DFT results

1. Si₂Ge≡Ge• centre near the SiO2/relaxed Si0.75Ge0.25(001) interface, 0.9 Å into the Si0.75Ge0.25 from interface 1, total charge +1, reaction: Ge-H + H in a bond of the channel → bare Ge + H2: HISS (remark: one path at one site in one model; the same calculation in HSE06 missed its lab check) E_initial w.r.t. isolated dangling bond (q = 0) + H2(g) + hole at the Si0.75Ge0.25 VB edge -0.75 eV, saddle-point energy referenced to the lone neutral dangling bond, a free H2 molecule and a hole at the Si0.75Ge0.25 VBM 0.60 eV, energy of the reaction end point, taking the isolated charge-neutral dangling bond plus H2(g) plus a hole at the Si0.75Ge0.25 VBM as zero 0.02 eV